Simulation summary

Within r2SCAN+rVV10, PaS$_{6}$Sr$_{2}$Tl$_{3}$ in C2/m, monoclinic is found to have a main component V$_{zz}$ of the EFG tensor at Sr of 2.89 ×10²¹ V/m², a η of the EFG at Sr of 0.39, a magnitude of C$_{Q}$(Sr) of 21.3 MHz, a highest NQR transition frequency for Sr of 3.51 MHz, a main component V$_{zz}$ of the EFG tensor at Pa of 5.39 ×10²¹ V/m² and a η of the EFG at Pa of 0.35.
AgAu$_{2}$Y$_{3}$ in P4/mmm, tetragonal was studied in r2SCAN meta-GGA, where its main component V$_{zz}$ of the EFG tensor at Ag equals 1.79 ×10²¹ V/m² and its η of the EFG at Ag equals 0.00.
Within r2SCAN meta-GGA, RhSnTi$_{2}$ in P4/mmm, tetragonal is found to have a main component V$_{zz}$ of the EFG tensor at Ti of -2.19 ×10²¹ V/m², a η of the EFG at Ti of 0.04, a magnitude of C$_{Q}$(Ti) of 13.1 MHz, a highest NQR transition frequency for Ti of 2.80 MHz, a main component V$_{zz}$ of the EFG tensor at Rh of -6.19 ×10²¹ V/m² and a η of the EFG at Rh of 0.00.
RaAl2Cl8 in P2/c was studied in r2SCAN+rVV10, where its main component V$_{zz}$ of the EFG tensor at Ra equals -14.7 ×10²¹ V/m², its η of the EFG at Ra equals 0.63, its main component V$_{zz}$ of the EFG tensor at Al equals 0.68 ×10²¹ V/m², its η of the EFG at Al equals 0.57, its magnitude of C$_{Q}$(Al) equals 2.40 MHz and its highest NQR transition frequency for Al equals 0.681 MHz.
Within r2SCAN meta-GGA, MgRh$_{5}$ in Cm, monoclinic is found to have a main component V$_{zz}$ of the EFG tensor at Mg of 1.13 ×10²¹ V/m², a η of the EFG at Mg of 0.28, a magnitude of C$_{Q}$(Mg) of 5.44 MHz and a highest NQR transition frequency for Mg of 1.61 MHz.
Within r2SCAN+rVV10, CdCsLuTe$_{3}$ in Cmcm, orthorhombic is found to have a main component V$_{zz}$ of the EFG tensor at Cs of 3.83 ×10²¹ V/m², a η of the EFG at Cs of 0.18, a magnitude of C$_{Q}$(Cs) of 0.318 MHz, a highest NQR transition frequency for Cs of 0.068 MHz, a main component V$_{zz}$ of the EFG tensor at Lu of 9.75 ×10²¹ V/m² and a η of the EFG at Lu of 0.09.
Within r2SCAN meta-GGA, Ta$_{3}$W in Cmmm, orthorhombic is found to have a main component V$_{zz}$ of the EFG tensor at W of -7.10 ×10²¹ V/m² and a η of the EFG at W of 0.42.
Within r2SCAN meta-GGA, BMgRh$_{3}$ in Imm2, orthorhombic is found to have a main component V$_{zz}$ of the EFG tensor at Mg of 1.38 ×10²¹ V/m², a η of the EFG at Mg of 0.96, a magnitude of C$_{Q}$(Mg) of 6.63 MHz, a highest NQR transition frequency for Mg of 1.77 MHz, a main component V$_{zz}$ of the EFG tensor at B of 0.35 ×10²¹ V/m² and a η of the EFG at B of 0.07.
Within r2SCAN meta-GGA, Al$_{2}$Mg$_{5}$Zn in Cmcm, orthorhombic is found to have a main component V$_{zz}$ of the EFG tensor at Zn of 2.27 ×10²¹ V/m², a η of the EFG at Zn of 0.06, a magnitude of C$_{Q}$(Zn) of 6.70 MHz, a highest NQR transition frequency for Zn of 2.01 MHz, a main component V$_{zz}$ of the EFG tensor at Al of -0.69 ×10²¹ V/m² and a η of the EFG at Al of 0.77.
AgKMgS$_{2}$ in P2/c, monoclinic was studied in r2SCAN+rVV10, where its main component V$_{zz}$ of the EFG tensor at Mg equals 1.22 ×10²¹ V/m², its η of the EFG at Mg equals 0.03, its magnitude of C$_{Q}$(Mg) equals 5.87 MHz, its highest NQR transition frequency for Mg equals 1.76 MHz, its main component V$_{zz}$ of the EFG tensor at S equals 5.21 ×10²¹ V/m² and its η of the EFG at S equals 0.34.
Within r2SCAN+rVV10, BiI$_{6}$In$_{2}$Tl in R3, rhombohedral is found to have a main component V$_{zz}$ of the EFG tensor at Tl of 4.64 ×10²¹ V/m², a η of the EFG at Tl of 0.00, a main component V$_{zz}$ of the EFG tensor at Bi of -0.82 ×10²¹ V/m², a η of the EFG at Bi of 0.00, a magnitude of C$_{Q}$(Bi) of 8.34 MHz and a highest NQR transition frequency for Bi of 1.39 MHz.
Au$_{4}$HfSc in P4/mmm, tetragonal was studied in r2SCAN meta-GGA, where its main component V$_{zz}$ of the EFG tensor at Sc equals -0.67 ×10²¹ V/m², its η of the EFG at Sc equals 0.00, its magnitude of C$_{Q}$(Sc) equals 3.58 MHz, its highest NQR transition frequency for Sc equals 0.766 MHz, its main component V$_{zz}$ of the EFG tensor at Hf equals -8.35 ×10²¹ V/m² and its η of the EFG at Hf equals 0.00.
Within r2SCAN meta-GGA, Au$_{2}$Fe in I4/mmm, tetragonal is found to have a main component V$_{zz}$ of the EFG tensor at Fe of 6.81 ×10²¹ V/m² and a η of the EFG at Fe of 0.00.
AlBaOSr$_{2}$ in P4/mmm, tetragonal was studied in r2SCAN+rVV10, where its main component V$_{zz}$ of the EFG tensor at O equals 0.91 ×10²¹ V/m², its η of the EFG at O equals 0.84, its magnitude of C$_{Q}$(O) equals 0.563 MHz and its highest NQR transition frequency for O equals 0.153 MHz.
CoRh$_{2}$Ru in Pmmm, orthorhombic was studied in r2SCAN meta-GGA, where its main component V$_{zz}$ of the EFG tensor at Co equals -2.22 ×10²¹ V/m², its η of the EFG at Co equals 0.75, its magnitude of C$_{Q}$(Co) equals 22.5 MHz, its highest NQR transition frequency for Co equals 4.54 MHz, its main component V$_{zz}$ of the EFG tensor at Ru equals 1.29 ×10²¹ V/m² and its η of the EFG at Ru equals 0.32.
AuCeSe$_{3}$Tl in Cmcm, orthorhombic was studied in r2SCAN+rVV10, where its main component V$_{zz}$ of the EFG tensor at Tl equals -3.70 ×10²¹ V/m² and its η of the EFG at Tl equals 0.99.